First-principles data

- Ag$_3$Cu(101) (P4/nmm), film thickness 8.4 Å: r2SCAN surface energy 1.18 J/m2
- Ag$_2$CdSiS$_4$(100) (I-42m), film thickness 11.0 Å: PBEsol surface energy 0.68 J/m2
- CsLiPbSe$_2$(010) (C2/m), film thickness 9.0 Å: HSE03+SOC (remark: doubtful: it includes the strain energy of another functional's geometry) surface energy 0.18 J/m2
- BaCaSn (Pnma), (001) surface, 9.6 Å film: r2SCAN surface energy 0.58 J/m2